Crystal; Case; Method; Remark; Activation energy from the adsorbed state [eV]; ETS relative to separated reactants [eV]; Reverse reaction barrier relative to the adsorbed product state [eV]; max(Ej − Ei) over all states i and later states j of the reaction path, including the desorbed state [eV]
α-cristobalite SiO2(101) with 4.9 single Si-OH groups per nm²; "reaction O-Mn(EtCp)* + H2O → O-Mn(OH)* + EtCpH (co-reactant's ligand exchange; following O-H* + Mn(EtCp)2 → O-Mn(EtCp)* + EtCpH; the grafted Mn is bonded to one O and one OH of the surface), 1.63 nm² surface cell"; r2SCAN+rVV10; this method missed its lab check on barriers; 0.65; -0.14; 0.56; 0.89